Computed values

## gallium aluminum nitride (Ga2Al5N7) in #160
PET-OMat-S+D3(BJ) (machine-learned potential) results
E_f: -1.27 eV atom⁻¹

## Na3LiB2F10 in #12
r2SCAN+D3(BJ) results
remark: doubtful: it includes the strain energy of another functional's geometry
mixing energy relative to Li2BF5 and Na2BF5 in the I41/amd structure: -1.313 meV atom⁻¹

## intermetallic BaSrAuAg in #216
HISS results
C44: 12.71 GPa
ν (Hill average): 0.298
aggregate compressional wave velocity V_P: 2.616 km/s
transverse acoustic velocity v_T in polycrystalline form: 1.404 km/s
Debye temperature derived from elastic moduli: 147.3 K

## zinc aluminum tin oxide (ZnAl2SnO6) in #146
r2SCAN+D3(BJ)-ATM results
remark: without LO-TO splitting
highest optical phonon frequency at Γ: 713 cm^-1